Simulation summary

r2SCAN predicts that Rh3Pt (C2/m) has an atomic volume of 14.1 Å³/atom. r2SCAN+U+rVV10 gives K2AgFeCl6 (P21/c) an atomic volume of 24.5 Å³/atom. r2SCAN predicts that MoRh5Zn4 (P4/mmm) has an atomic volume of 13.5 Å³/atom. r2SCAN+rVV10 gives lutetium oxide chloride (R-3m) an atomic volume of 18.1 Å³/atom. r2SCAN predicts that GaRuF6 (R-3) has an atomic volume of 11.9 Å³/atom. r2SCAN gives Rb2Na2CmO4 (C2/m) an atomic volume of 18.5 Å³/atom. r2SCAN predicts that Ba2LaTeO6 (I4/m) has an atomic volume of 16.7 Å³/atom. r2SCAN+rVV10 gives Rb2K2ZnAs2 (R-3m) an atomic volume of 37.6 Å³/atom.